* Suzuki phase Na$_{6}$MnCl$_{8}$, +1.5% uniaxial strain along [110]: PBEsol magnetic moment 0.33 μ_B/atom